a parallel bilayer of BN midway between Ab Bc and Ab Ca stacking, at +1% biaxial strain, sites lettered from the bottom, anions in capitals by r2SCAN+rVV10 (remark: not checked against measurements) → energy relative to Ab Bc stacking 4.72 meV per unit cell, interlayer spacing between the facing atomic planes 3.334 Å